First-principles data

Compound, Symmetry, System, Functional, Remark, Result, measured
Si5Ge7, "Cm, no. 8", P = 3 GPa, LAK, -, calculated band gap 0.74 eV, -
ordered W0.5Mo0.5SeTe, "P3m1, no. 156", P = 1.5 GPa, PBE+D3(BJ), -, hole mass (harmonic mean over directions) 0.977 m_e, -
ZnPbCs2Br6, "P4/mmm, no. 123", -, PET-OMat-S (machine-learned potential), -, energy of formation -1.36 eV/atom, -
B1 rubidium chloride, -, -, DFT (PBEsol), -, calculated smallest direct gap 4.909 eV, band gap 8.3 eV
SnZrSr2O6, "I4/m, no. 87", -, rigid-ion Morse (force field), -, lowest optical phonon at the zone centre (negative if imaginary) -44.94 cm⁻¹, -
ordered Sn0.5Si0.5O2, "P2, no. 3", "+2.4% equibiaxial strain in (100), other strain components zero", vdW-DF-cx, -, mean electron mass 0.49 m_e, -
Co8IrTa2Zr, "Cm, no. 8", -, r2SCAN meta-GGA, -, density of states within about 0.4 eV of the Fermi level 1.042 states/eV per atom, -
Ti3NbC2Si2, "Pmm2, no. 25", -, DFT (PBEsol), -, lattice constant a 2.956 Å; lattice constant b 5.645 Å; lattice constant c 6.467 Å; density 4.872 g/cm³; mean distance to the nearest neighbour 2.267 Å; shortest distance from Si to its first shell of neighbours 2.625 Å, -
CuRh, "P-6m2, no. 187", -, r2SCAN meta-GGA, doubtful, net moment 0.32 μB/atom, -
ordered Mg0.5Zn0.5S0.5Se0.5, "P3m1, no. 156", -, DFT (PBEsol), -, density 3.708 g/cm³; mean distance to the nearest neighbour 2.419 Å; lattice constant a 3.973 Å; lattice constant c 6.576 Å; mean distance from the Mg site to its 4 nearest neighbours 2.489 Å, -
NbTaSe5, "P2/m, no. 10", -, DFT-LDA, -, calculated band gap 0.00 eV, -
ETO, "Pm-3m, no. 221", P = 3 GPa, DFT (PBEsol), -, calculated band gap 0.00 eV, -
Al3NiPtIr, "P4mm, no. 99", -, r2SCAN meta-GGA, -, energy of formation -0.91 eV/atom, -
VTiSi2, Cmmm, +1.5% uniaxial strain along [001], r2SCAN meta-GGA, -, volume 13.6 Å³/atom, -
YFeAsS, "P4/nmm, no. 129", "AFM, alternating (001) planes", WC, doubtful: it includes the strain energy of another functional's geometry, energy relative to the ferromagnetic start 2.68 meV per Fe atom, -
GeSiCSn, "P3m1, no. 156", "(0001) biaxial strain, ε = +0.8%", DFT (PBE), -, lattice constant a 3.797 Å; lattice constant c 12.37 Å; density 4.976 g/cm³; mean distance to the nearest neighbour 2.203 Å; shortest distance from C to its first shell of neighbours 1.899 Å; longest distance from C to its first shell of neighbours 2.297 Å, -
Ta4Co7Ni, C2/m, -, r2SCAN meta-GGA, -, net moment 0.87 μB/atom, -
carbon, -, "2D form, biaxially strained in plane by +2%", HSE06 hybrid DFT, doubtful, work function 4.44 eV, -
Pb2TeSeO6, "Pm, no. 6", in the Ba2TeSeO6 lattice, DFT (PBEsol), -, hole mass (harmonic mean over directions) 0.953 m_e, -
copper antimony diselenide, "R-3m, no. 166", -, SevenNet-0 (machine-learned potential), -, lowest optical phonon at the zone centre (negative if imaginary) -74.01 cm⁻¹, -
YScAl2N4, Cmmm, at 12 GPa, PET-MAD-S 1.6 (machine-learned potential), -, volume 10.4 Å³/atom, -
WFe6Ca4O16, "Fmm2, no. 42", -, r2SCAN meta-GGA, -, largest spin moment on one atom 3.970 μB, -
rhombohedral BTO, -, under uniaxial strain of +3% in the [0001] direction, PW91, -, mean electron mass 1.28 m_e, unstrained BaTiO3 (P4mm): electron mass 6.5 m_e
Fe3KRb4O6, "I-42d, no. 122", -, PBE+U, -, net moment 0.21 μB/atom, -